According to DFT (PBEsol), Ni-site Fe (FeNi) (4-fold site) in calcium cobalt nickel arsenide (Ca2CoNi3As4) (C222, #21) (1 in 9) has an average DOS within approximately ±0.4 eV of the Fermi level of 0.593 states/eV per atom, a degree of spin polarisation around EF of -3.04 %, a net magnetic moment of the simulation cell (spin only) of 3.913 μB and a largest single-site spin moment (m_max) of 1.275 μB.
According to SevenNet-l3i5 (machine-learned potential), Yb2PdIr3 intermetallic (R-3m, #166) has a Hill shear modulus of 51.41 GPa, a Young's modulus E in the Hill approximation of 139.7 GPa, a largest normal-mode wavenumber at the simulation cell's Brillouin-zone center of 248.4 cm⁻¹, a VRH Poisson's ratio of 0.359, a speed of sound (longitudinal, polycrystalline) of 3.851 km s⁻¹ and a shear sound speed (polycrystalline) of 1.805 km s⁻¹.
According to hybrid DFT (HSE06), the (110) surface of Fr2TlAlF6 (Fm-3m) (9.6 Å film) has a surface energy γ of 0.3 J m⁻².
At the PET-OMat-S (machine-learned potential) level, β-SrHN (remark: doubtful: it relaxed to a cell whose proportions differ from the given one's by over 8%) shows an enthalpy of formation of -0.7 eV per atom.
At the PET-MAD-S 1.6 (machine-learned potential) level, Ba8Sn3GeP8 (P1) shows an average volume per atom of 31 Å^3/atom.
According to DFT (PBEsol), the (001) surface of Sc2ZnN (Cmcm) (8.8 Å film) has a surface energy γ of 1.5 J m⁻².
According to DFT (PBEsol), the (001) facet of yttrium nickel fluoride (Y2NiF8) (C2/m, #12) (8.6 Å film) has a net spin moment of 0.2 Bohr magnetons per atom.
At the r2SCAN+rVV10 level, a neutral native B interstitial (B_i) in CsZn2BO3Cl2 (R32, #155) (36-atom cell) shows a net magnetic moment of the simulation cell (spin only) of 1 μB and a largest single-site spin moment (m_max) of 0.104 μB.
According to DFT (r2SCAN), Ta6CrRu (I4/mmm) has a cell length a of 4.492 Å, a c of 13.16 Å, a crystal density of 15.49 g/cm3, an average nearest-neighbor distance of 2.751 Å and a shortest interatomic contact of 2.727 Å.
At the DFT (r2SCAN) level, TiPt3Si3Ge (Pm, #6) shows a cell length a of 5.543 Å, a b lattice parameter of 3.614 Å and a c of 6.269 Å.
According to PET-OMat-S (machine-learned potential), Mn2FeSn (F-43m) has a speed of sound (longitudinal, polycrystalline) of 4.622 km s⁻¹, a shear sound speed (polycrystalline) of 2.488 km s⁻¹ and a Debye temperature derived from elastic moduli of 347.0 K.
According to PBEsol+DMFT, La2NiAgZn intermetallic (P2_1/m, #11) has a highest long-lived on-site d-electron moment in the paramagnetic (PM) phase of 0.039 μB, a largest unscreened (instantaneous) d-shell local moment of 1.008 μB and a m*/m_band of 1.042.
According to DFT (PBEsol), LaAg3Al2 intermetallic (P6/mmm, #191) has an average DOS within approximately ±0.4 eV of the Fermi level of 0.576 states/eV per atom.
At the DFT (r2SCAN) level, Sn-site Li (LiSn) in NaCl-type SnSe (1 in 16) shows a cell length a of 5.976 Å, a ⟨dNN⟩ (dopant site, 6-fold coordination) of 2.939 Å and a volumetric strain based on volume per atom of -1.181 %.
At the DFT (PBEsol) level, cadmium mercury sulfide (CdHg2S3) (Imm2, #44) shows a K0 of 61 GPa.
At the DFT (r2SCAN) level, Al-site Si (SiAl) in Sc2Co3Al intermetallic (R-3m, #166) (1 in 4) shows an average DOS within approximately ±0.4 eV of the Fermi level of 1.101 states/eV per atom.
At the EAM (force field) level, the (110) facet of Ti5Pt4Pd intermetallic (P4/mmm, #123) (3.9 Å film) shows a surface energy γ of 1.8 J m⁻².
According to hybrid DFT (HSE06), ordered Ba0.25Sr0.5Ca0.25O (P4/mmm, #123) has a crystal density of 4.915 g/cm3, an average nearest-neighbor distance of 2.600 Å, a cell length a of 5.200 Å, a c of 5.205 Å, an average distance d_avg from Sr to the 6 nearest atoms of 2.601 Å and an average distance d_avg from Ba to the 6 nearest atoms of 2.601 Å.
At the DFT (r2SCAN) level, Ta substituting for Ti (site 1 of 3) in HfTi3C2As2 (P3m1) (1 in 12) shows an average DOS within approximately ±0.4 eV of the Fermi level of 0.505 states/eV per atom.
At the DFT (LDA) level, ordered Cd0.2Hg0.8Se0.4S0.6 (C2, #5) (remark: doubtful: it includes the strain energy of another functional's geometry) shows a mixing enthalpy with respect to I-4 CdHg4Se5 and I-4 CdHg4S5 of 3.092 meV atom⁻¹.
At the hybrid DFT (HSE06) level, a neutral Al vacancy (site 2 of 4) in TiAg2Al9 (P4/mmm) (48-atom cell, from the pure elements) (remark: doubtful: it includes the strain energy of another functional's geometry) shows an E_form of 0.3 eV.
At the HISS level, the (11-20) facet of hafnium oxide (Hf3O) (P6_322, #182) (11.0 Å film) shows a calculated band gap of 0.0 eV.
At the evGW0@PBEsol level, a sheet of HfS2 (R-3m) (3 layers) shows a calculated band gap of 2.2 eV. Experiment gives bulk HfS2 (C6) a band gap of 1.96 eV (indirect).
At the DFT (r2SCAN) level, Ti substituting for In in InGaAlSb3 (P2) (1 in 4) shows a substitution energy of 0.7 eV.